First-principles data

Crystal & System & Theory & Remark & Result \\
\hline
homogeneous gas-phase protolytic reaction between SnCl$_2$ and N$_2$H$_4$ producing Sn(NH$_2$NH)Cl and HCl & - & collision-limit rate theory on ωB97M-V//ωB97X-D3(BJ) & this method missed its lab check on rates; no saddle was found, and the real rate may be far lower & log10 rate constant (upper bound, cm3 molecule-1 s-1, 100 °C, high-P limit) -20.3; log10 rate constant (upper bound, cm3 molecule-1 s-1, 200 °C, high-P limit) -18.1; log10 rate constant (upper bound, cm3 molecule-1 s-1, 300 °C, high-P limit) -16.7; log10 rate constant (upper bound, cm3 molecule-1 s-1, 400 °C, high-P limit) -15.6 \\
bimolecular gas-phase abstraction step SiH$_3$ + InF$_3$ → SiH$_3$F + InF$_2$ & - & collision theory for hard spheres 5 Å across & not checked against measurements; no saddle was found, and the real rate may be far lower & log10 rate constant (upper bound, cm3 molecule-1 s-1, 100 °C, high-P limit) -9.4; log10 rate constant (upper bound, cm3 molecule-1 s-1, 200 °C, high-P limit) -9.3; log10 rate constant (upper bound, cm3 molecule-1 s-1, 300 °C, high-P limit) -9.3; log10 rate constant (upper bound, cm3 molecule-1 s-1, 400 °C, high-P limit) -9.2 \\
homogeneous gas-phase protolytic reaction between ScBr$_3$ and N$_2$H$_4$ producing Sc(NH$_2$NH)Br$_2$ and HBr & - & collision-limit rate theory on ωB97M-V//ωB97X-D3(BJ) & this method missed its lab check on rates; no saddle was found, and the real rate may be far lower; the pair may be trapped as a complex; a second search found a slower path, over a saddle & log10 rate constant (upper bound, cm3 molecule-1 s-1, 100 °C, high-P limit) -12.0; log10 rate constant (upper bound, cm3 molecule-1 s-1, 200 °C, high-P limit) -11.4; log10 rate constant (upper bound, cm3 molecule-1 s-1, 300 °C, high-P limit) -11.1; log10 rate constant (upper bound, cm3 molecule-1 s-1, 400 °C, high-P limit) -10.8 \\
RhCl(CO)$_2$ + SiCl$_2$ → Rh(SiCl$_3$)(CO)$_2$ (insertion, gas phase) & - & collision theory for hard spheres 5 Å across & not checked against measurements; no saddle was found, and the real rate may be far lower; may be far slower at low pressure & log10 rate constant (upper bound, cm3 molecule-1 s-1, 100 °C, high-P limit) -9.6; log10 rate constant (upper bound, cm3 molecule-1 s-1, 200 °C, high-P limit) -9.5; log10 rate constant (upper bound, cm3 molecule-1 s-1, 300 °C, high-P limit) -9.5; log10 rate constant (upper bound, cm3 molecule-1 s-1, 400 °C, high-P limit) -9.4 \\
the gas-phase ligand exchange RuCl4 + AlH3 → RuHCl3 + AlH2Cl & - & collision theory for hard spheres 5 Å across & not checked against measurements; no saddle was found, and the real rate may be far lower; the pair may be trapped as a complex & log10 rate constant (upper bound, cm3 molecule-1 s-1, 100 °C, high-P limit) -9.4; log10 rate constant (upper bound, cm3 molecule-1 s-1, 200 °C, high-P limit) -9.3; log10 rate constant (upper bound, cm3 molecule-1 s-1, 300 °C, high-P limit) -9.3; log10 rate constant (upper bound, cm3 molecule-1 s-1, 400 °C, high-P limit) -9.2 \\
the gas-phase protolysis InCl3 + N2H4 → In(NH2NH)Cl2 + HCl & - & collision-limit rate theory on r2SCAN-D4//ωB97X-D3(BJ) & the same calculation in ωB97M-V missed its lab check on rates; no saddle was found, and the real rate may be far lower; the pair may be trapped as a complex & log10 rate constant (upper bound, cm3 molecule-1 s-1, 100 °C, high-P limit) -22.3; log10 rate constant (upper bound, cm3 molecule-1 s-1, 200 °C, high-P limit) -19.5; log10 rate constant (upper bound, cm3 molecule-1 s-1, 300 °C, high-P limit) -17.7; log10 rate constant (upper bound, cm3 molecule-1 s-1, 400 °C, high-P limit) -16.4 \\
gas-phase ligand exchange Al(CH3)2Cl + Al(CH3)2Cl → Al(CH3)Cl2 + Al(CH3)3 & - & collision-limit rate theory on CCSD(T)//ωB97X-D3(BJ) & not checked against measurements; no saddle was found, and the real rate may be far lower & log10 rate constant (upper bound, cm3 molecule-1 s-1, 100 °C, high-P limit) -12.2; log10 rate constant (upper bound, cm3 molecule-1 s-1, 200 °C, high-P limit) -11.7; log10 rate constant (upper bound, cm3 molecule-1 s-1, 300 °C, high-P limit) -11.3; log10 rate constant (upper bound, cm3 molecule-1 s-1, 400 °C, high-P limit) -11.1 \\
the gas-phase insertion InCl3 + SiCl2 → In(SiCl3)Cl2 & - & collision theory for hard spheres 5 Å across & not checked against measurements; no saddle was found, and the real rate may be far lower; may be far slower at low pressure & log10 rate constant (upper bound, cm3 molecule-1 s-1, 100 °C, high-P limit) -9.6; log10 rate constant (upper bound, cm3 molecule-1 s-1, 200 °C, high-P limit) -9.5; log10 rate constant (upper bound, cm3 molecule-1 s-1, 300 °C, high-P limit) -9.5; log10 rate constant (upper bound, cm3 molecule-1 s-1, 400 °C, high-P limit) -9.4 \\
gas-phase ligand exchange Ni(CH2CHCH2)Cp + Al(CH3)2Cl → NiCpCl + Al(CH2CHCH2)(CH3)2 & - & collision-limit rate theory on ωB97M-V//ωB97X-D3(BJ) & not checked against measurements; no saddle was found, and the real rate may be far lower; one step's saddle wasn't found in DFT; needs a change of spin, so may be far slower & upper bound on log10(k$_∞$/cm³ molecule⁻¹ s⁻¹) on the triplet surface at 100 °C -20.2; upper bound on log10(k$_∞$/cm³ molecule⁻¹ s⁻¹) on the triplet surface at 200 °C -17.7; upper bound on log10(k$_∞$/cm³ molecule⁻¹ s⁻¹) on the triplet surface at 300 °C -16.1; upper bound on log10(k$_∞$/cm³ molecule⁻¹ s⁻¹) on the triplet surface at 400 °C -14.9 \\
gas-phase ligand exchange between ZrCl$_4$ and Al(C$_2$H$_5$)$_3$ to form Zr(C$_2$H$_5$)Cl$_3$ and Al(C$_2$H$_5$)$_2$Cl & - & collision-limit rate theory on r2SCAN-D4//ωB97X-D3(BJ) & not checked against measurements; no saddle was found, and the real rate may be far lower & log10 rate constant (upper bound, cm3 molecule-1 s-1, 100 °C, high-P limit) -9.7; log10 rate constant (upper bound, cm3 molecule-1 s-1, 200 °C, high-P limit) -9.6; log10 rate constant (upper bound, cm3 molecule-1 s-1, 300 °C, high-P limit) -9.6; log10 rate constant (upper bound, cm3 molecule-1 s-1, 400 °C, high-P limit) -9.5 \\
gas-phase ligand exchange between TiBr$_4$ and BH$_3$ to form TiHBr$_3$ and BH$_2$Br & - & collision-limit rate theory on PW6B95-D3(BJ)//ωB97X-D3(BJ) & not checked against measurements; no saddle was found, and the real rate may be far lower & log10 rate constant (upper bound, cm3 molecule-1 s-1, 100 °C, high-P limit) -19.9; log10 rate constant (upper bound, cm3 molecule-1 s-1, 200 °C, high-P limit) -17.2; log10 rate constant (upper bound, cm3 molecule-1 s-1, 300 °C, high-P limit) -15.4; log10 rate constant (upper bound, cm3 molecule-1 s-1, 400 °C, high-P limit) -14.2 \\
gas-phase oxidative addition RhCp(CO) + SiH2Cl2 → Rh(SiH2Cl)CpCl(CO) & - & collision theory for hard spheres 5 Å across & not checked against measurements; no saddle was found, and the real rate may be far lower; may be far slower at low pressure & log10 rate constant (upper bound, cm3 molecule-1 s-1, 100 °C, high-P limit) -9.6; log10 rate constant (upper bound, cm3 molecule-1 s-1, 200 °C, high-P limit) -9.5; log10 rate constant (upper bound, cm3 molecule-1 s-1, 300 °C, high-P limit) -9.5; log10 rate constant (upper bound, cm3 molecule-1 s-1, 400 °C, high-P limit) -9.4 \\
gas-phase reaction Si(OCH3)3(CH2CH2CH3) + Si(O)(OSiH3)3 → Si(OCH2)(OCH3)2(CH2CH2CH3) + Si(OH)(OSiH3)3 & second reactant: a molecular model of a non-bridging oxygen, which is an Si-O radical; surface modeled: silica & collision theory for hard spheres 5 Å across & not checked against measurements; no saddle was found, and the real rate may be far lower & log10 rate constant (upper bound, cm3 molecule-1 s-1, 100 °C, high-P limit) -9.6; log10 rate constant (upper bound, cm3 molecule-1 s-1, 200 °C, high-P limit) -9.6; log10 rate constant (upper bound, cm3 molecule-1 s-1, 300 °C, high-P limit) -9.5; log10 rate constant (upper bound, cm3 molecule-1 s-1, 400 °C, high-P limit) -9.5 \\
the gas-phase reaction HF + Si(O)(OSiH3)2 → SiF(OH)(OSiH3)2 & second reactant: a molecular model of a silanone, which is an Si=O; surface modeled: silica & collision theory for hard spheres 5 Å across & not checked against measurements; no saddle was found, and the real rate may be far lower & log10 rate constant (upper bound, cm3 molecule-1 s-1, 100 °C, high-P limit) -9.3; log10 rate constant (upper bound, cm3 molecule-1 s-1, 200 °C, high-P limit) -9.2; log10 rate constant (upper bound, cm3 molecule-1 s-1, 300 °C, high-P limit) -9.2; log10 rate constant (upper bound, cm3 molecule-1 s-1, 400 °C, high-P limit) -9.1 \\
gas-phase oxidative addition Rh(EtCp) + H2 → RhH2(EtCp) & - & collision theory for hard spheres 5 Å across & not checked against measurements; no saddle was found, and the real rate may be far lower; needs a change of spin, so may be far slower; may be far slower at low pressure & upper limit of log10 of the reaction rate constant in cm³ per molecule per second (S = 0 pathway, 100 °C, P → ∞) -8.8; upper limit of log10 of the reaction rate constant in cm³ per molecule per second (S = 0 pathway, 200 °C, P → ∞) -8.8; upper limit of log10 of the reaction rate constant in cm³ per molecule per second (S = 0 pathway, 300 °C, P → ∞) -8.7; upper limit of log10 of the reaction rate constant in cm³ per molecule per second (S = 0 pathway, 400 °C, P → ∞) -8.7 \\
the gas-phase protolysis AlF3 + HN(CH3)2 → Al(N(CH3)2)F2 + HF & - & collision-limit rate theory on r2SCAN-D4//ωB97X-D3(BJ) & the same calculation in ωB97M-V missed its lab check on rates; no saddle was found, and the real rate may be far lower; the pair may be trapped as a complex & log10 rate constant (upper bound, cm3 molecule-1 s-1, 100 °C, high-P limit) -21.4; log10 rate constant (upper bound, cm3 molecule-1 s-1, 200 °C, high-P limit) -19.0; log10 rate constant (upper bound, cm3 molecule-1 s-1, 300 °C, high-P limit) -17.4; log10 rate constant (upper bound, cm3 molecule-1 s-1, 400 °C, high-P limit) -16.3 \\